{"compound": "B1 magnesium oxide", "system": "Na_Mg-Hᵢ associate, charge 0, Cs symmetry, local vibrational mode: the 2nd highest of 3, a bend or wag of H across its bond to O", "method": "DFT (r2SCAN)", "mode kinetic energy fraction on the defect H": 0.94, "mode kinetic energy fraction on the defect Na": 0.03, "vibration angle of the defect's H atom from a ⟨111⟩ direction [deg]": 6}
{"compound": "the reaction RhCp(CO)* → Rh(CO)* + (Cp)* on Rh(100)", "method": "optB88-vdW//rev-vdW-DF2", "remark": "this method puts whole depositions too far uphill; a ligand is bound by another atom than usual; an adsorbate's ring lies on the surface, and has nearly left its metal", "ΔEr (each adsorbed species calculated separately) [eV]": -0.32}
{"compound": "the aqueous cleavage of the Si-O bond of Si(OH)3-OPO(OH)2 (a cluster model of phosphosilicate glass) by HO2⁻ (keeping its O-O bond)", "system": "3 further explicit waters, etchant at 1 mol/L, associative path", "method": "B3LYP-D4/C-PCM", "remark": "this method missed its lab check", "Gibbs energy change at 25 °C on going from the structure at the foot of the ωB97M-V barrier to the one at its top [kJ/mol]": 71.7}
{"compound": "amorphous In-Ga mixed oxide with a molar In-to-Ga ratio of 1:5", "system": "O atom (bonded to 3 Ga; 2.51 Å from the defect) at interstitial H (charge -1; as H on metal; nearest metals Ga at 1.6 Å, Ga at 1.7 Å, Ga at 2.7 Å, Ga at 3.1 Å and Ga at 3.1 Å)", "method": "HSE06 on r2SCAN geometries", "remark": "such values missed their lab check; a learned potential made the glass; usually not the lowest form at this charge", "NQCC C_Q for ¹⁷O [MHz]": 5.45}
{"compound": "Si₀.₅Ge₀.₅(100), with OH on each dimer's Si and H on its Ge, on alternate sides of the row", "system": "reaction O-H* + WF6 → O-WF5* + HF (first ligand exchange), 1.22 nm² simulation cell", "method": "HSE06-D3(BJ)//r2SCAN+rVV10", "remark": "not checked against measurements; one random arrangement of the alloy", "E_ads of the unreacted molecule (negative = bound) [eV]": -0.56, "energy of the separated products relative to the separated reactants [eV]": -0.80, "reaction energy from separated reactants to adsorbed products, before desorption [eV]": -1.23, "desorption energy of the volatile product [eV]": 0.43}
{"compound": "amorphous SiO₂ with 4.1 nm⁻² Si-CH₃", "system": "one impact of a neutral 15 eV Ar atom, incident along the normal, on a line that passes 0.98 Å from H 1.2 Å above the top and 1.54 Å from H 1.4 Å above the top, slab temperature 0 K, depth below the host's uppermost atom (above it counts as negative)", "method": "r2SCAN molecular dynamics", "remark": "the total energy wasn't well conserved; one trajectory, not a mean; a learned potential made the glass", "Ek(slab) after 1.3 fs [eV]": 0.00, "Ek(slab) after 8.8 fs [eV]": 0.00, "Ek(slab) after 16.3 fs [eV]": 0.12, "Ek(slab) after 25.3 fs [eV]": 1.00, "Ek(slab) after 31.3 fs [eV]": 1.87, "Ek(slab) after 35.8 fs [eV]": 2.96}
{"compound": "bare Cu(111)", "system": "surface Cu atom (bonded to 9 Cu, and to Nb of the adsorbate; level with the adsorbate-free surface's top heavy atom) beside intact adsorbed NbF5, coverage 1.14 per nm²", "method": "RPBE ΔSCF on r2SCAN+rVV10 geometries", "remark": "its lab check passed, but had no case like this", "Cu 2p3/2 binding energy (referenced to the Fermi level, calibrated to one measured line) [eV]": 932.71, "Cu 2p3/2 core-level shift with respect to the substrate line [eV]": -0.10}
{"compound": "hydroxylated α-Al₂O₃(0001) slab carrying 15.3 bridging OH groups per square nanometre", "system": "reaction OH* + H2O2 → OOH* + H2O (surface group's replacement), computational cell spanning 1.37 nm^2", "method": "RPBE//r2SCAN+rVV10", "remark": "not checked against measurements; a lower path may exist; the path ends above the lowest product, and the step's own rise may be far lower; the product isn't quite the equation's", "overall energy barrier including desorption (largest rise from any state to a subsequent one) [eV]": 2.82}
{"compound": "gaseous WMe6", "system": "name: hexamethyltungsten", "method": "binary-encounter-Bethe (BEB) theory on G0W0 levels//ωB97X-D3(BJ)", "remark": "not checked against measurements", "total electron-impact ionization cross section at the peak [Å²]": 27.2, "electron energy E_max at peak ionization cross section [eV]": 68}
{"compound": "Ge-doped polar orthorhombic Hf₀.₇₅Zr₀.₂₅O₂ (Pca2₁) with Ge on 3.12% of cation sites", "system": "0 GPa, Hf₂₃Zr₈GeO₆₄ quasirandom supercell, single configuration", "method": "DFT (PBEsol)", "direction-averaged clamped-strain static permittivity": 23.6, "static relative permittivity εr along the long axis a at constant strain": 20.4, "clamped static relative permittivity along b": 26.1, "εcc(0) at fixed strain, c being the polar axis": 24.2}
{"compound": "[WO₂(C₃H₂O₄)₂]²⁻(aq)", "system": "distorted octahedral, singlet, ligand bound by 4 carboxyl O; ligand, in any protonation state: malonate", "method": "B3LYP-D4/C-PCM with no outer waters", "zero-point energy [kJ/mol]": 302.4, "CN_W": 6}
{"compound": "splitting of the silicon–hydrogen bond of Si(SiH₃)₃–H (a cluster mimicking silicon) by HF dissolved in water", "system": "associative pathway, 4 additional explicit waters, etchant concentration 1 mol/L", "method": "ωB97M-V/C-PCM//B3LYP-D4", "remark": "this method missed its lab check", "Gibbs energy change ΔG for forming the prereaction complex from the separated reactants at 25 °C [kJ/mol]": 35.6, "Gibbs free energy of the intermediate (adduct) relative to the separated reactants at 25 °C [kJ/mol]": 99.2, "relative Gibbs energy of TS2 (Si-H cleavage and H transfer, 25 °C, separated reactants = 0) [kJ/mol]": 103.3, "ΔGPC relative to isolated reactants (T = 25 °C) [kJ/mol]": -19.3}